Calculated properties

Within DFT-PBEsol, Al4PAsBiSb (Pm) is found to have a volume per atom of 25.9 Å3/atom. LaBaSi2 (P21/m) was studied in DFT-PBEsol, where its DOS within ~0.4 eV of EF equals 0.669 states/eV per atom. Within HSE12s, a 2D sheet of InSn2SbTe5 (Cmc21) (1 layer thick) is found to have a CBM depth below vacuum of 3.94 eV. Within DFT-HSE06, Mg4Ba2Te5S (C2) is found to have a mean bond length at the S site for 2-fold coordination of 2.530 Å and a mean bond length at the Te site for 2-fold coordination of 2.823 Å. KNO2(010) (P21/c) (9.5 Å slab) was studied in HSEsol, where its calculated lowest direct band-gap energy E_dir equals 4.296 eV. A ruthenium-for-vanadium substitution (7-fold site) in V5S4 (I4/m) (dopant: Ru, 6.67%) was studied in DFT-HSE06, where its DOS within ~0.4 eV of EF equals 0.364 states/eV per atom. A calcium-for-magnesium substitution (11-fold site) in Ag4Mg6Ba (P-6m2) (1 out of 18) was studied in WC, where its DOS within ~0.4 eV of EF equals 0.529 states/eV per atom. La10ZnAgPb6 (P-31m) was studied in DFT-r2SCAN, where its volume per atom equals 32.6 Å3/atom. Within DFT-PBEsol, a neutral missing selenium atom in MnAc2O2Se2 (P-1) (cell size N_atoms = 28) is found to have a net spin magnetization integrated over the cell of 0.000 μ_B and a largest atomic spin magnetic moment of 3.904 μ_B. Within rVV10, Zr substituting for Ta in Ta2PdS6 (C2/m) (1 in 6) is found to have a DOS within ~0.4 eV of EF of 0.256 states/eV per atom. Sn2InPd8(001) (Immm) (12.1 Å slab) was studied in DFT-r2SCAN, where its mean nearest-neighbour distance equals 2.693 Å, its slab thickness d between the centres of the outermost atoms equals 10.34 Å and its shortest interatomic contact equals 2.634 Å. Within SevenNet-0 (machine-learned potential), CdPd2Ce2(100) (P4/mbm) (3.8 Å slab) is found to have a specific surface energy of 0.89 J/m2. Within DFT (LDA), a titanium-for-bismuth substitution in GeBi2Se4 (R-3m) (1 out of 8) (remark: doubtful: the moment doesn't fit the electron count, so bands are partly filled on this k-mesh) is found to have a net spin magnetization integrated over the cell of 0.773 μ_B and a largest atomic spin magnetic moment of 0.617 μ_B. BiMg2N(11-20) (R-3m) (4.9 Å slab) was studied in DFT-HSE06 (remark: doubtful), where its DOS within ~0.2 eV of EF equals 0.134 states/eV per atom. Sn2Zn4Sc3 (P-62m) was studied in MS2 (remark: doubtful: it includes the strain energy of another functional's geometry), where its ΔEf equals -0.48 eV per atom. Within DFT (LDA), a neutral missing oxygen atom in TiSiO4 (F-43m) (24-atom simulation cell, with respect to the elemental phases) (remark: doubtful: it includes the strain energy of another functional's geometry) is found to have a defect formation enthalpy ΔHf of 6.15 eV.